First-principles data

- RhSn (C2/m): r2SCAN minimum nearest-neighbour distance for Rh 2.700 Å